hydrogen interstitial near the interface of nitrided SiO$_2$ on polar 4H-SiC surfaces, 0.3 Å into the amorphous SiO2 from interface 2, the C face, (000-1), of 4H-SiC against nitrided SiO2, bonded to 1 N at charge +1, bonded to 1 C at charge -1
functional: HISS
remark: one site in one model; a metastable level in HSE06; includes a wider rearrangement of the stack; its rebonding leaves an atom further out short of a bond; the same calculation in HSE06 missed its lab check
position of the +1/0 charge transition level relative to the valence-band maximum of 4H-SiC: 1.82 eV
position of the 0/-1 charge transition level relative to the valence-band maximum of 4H-SiC: 1.92 eV